DFT results

MACE-MPA-0 (machine-learned potential) predicts that Cs4Br3Cl in Im-3m, no. 229 has a mean atomic volume of 41.0 A^3/atom.

GGA-PBEsol gives Sc2CuS3Se in P-6m2, no. 187 (+1.5% uniaxial strain along [11-20]) a DOS within ~0.2 eV of EF of 0.436 states/eV per atom and a largest single-site spin moment (m_max) of 0.000 μB.